Computed values

Within r2SCAN, Sc₅GeTe₄ (I4/m) is found to have a volumetric mass density of 5.42 g/cm³, an energy relative to the most stable decomposition products of 26 meV atom⁻¹, a crystal binding energy relative to isolated atoms of 4.58 eV per atom and a D(E_F) of 0.64 per eV per atom.